DFT results

r²SCAN run on amorphous form of InGaZnO4, O atom (bonded to 2 In, 1 Ga and 1 Zn; 2.71 Å from the defect) at an O vacancy holding one H (charge -1; as H on metal; the missing O was bonded to 1 In, 1 Ga and 1 Zn; nearest metals Zn at 2.0 Å, In at 2.1 Å, Ga at 2.2 Å, Ga at 2.6 Å and Ga at 2.9 Å) (remark: not checked against measurements; a learned potential made the glass; it may ionize in a larger cell; metals trap two of the electrons, and in HSE06 such forms are almost never as stable as charge +1; without the cell's charged background, about 0.2 eV higher per unit of positive charge; with the core hole its sign may differ) finished: O 1s BE shift (initial state only) vs. mean O BE of the defect-free film = 0.03 eV, ΔEB(O 1s, initial state) with respect to the same site in the defect-free cell = 0.02 eV